First-principles data

* Ni(iPr-dad)2 adsorbed on Ni/Si-terminated NiSi(111) precovered with 7.8 Ni per nm², 1.54 nm² cell, iPr-dad: 1,4-diisopropyl-1,4-diazabutadiene: rev-vdW-DF2 d(Ni_ads–Si_surf), shortest 2.46 Å, d(N_ads–Ni_surf), shortest 1.93 Å, d(C_ads–Ni_surf), shortest 2.07 Å, longest intra-adsorbate C-C bond length 1.53 Å, length of the longest Ni-N bond within the adsorbed species 1.99 Å, length of the longest C-N bond within the adsorbed species 1.49 Å